Simulation summary

We ran DFT-LDA on As3 Rb1 Zn4 (P4/mmm, #123) (+1% (001) biaxial strain) and found that its E(ε) − E(0) is 0.960 meV per atom and its average in-plane stress (tensile positive) is 0.900 GPa.

When Au1 Co1 O2 (P63/mmc, #194) ([0001] axis strained uniaxially by -1.5%) is calculated with r2SCAN+rVV10, the E(ε) − E(0) is 3.005 meV per atom and the σ_uniaxial (tensile > 0) is -5.987 GPa.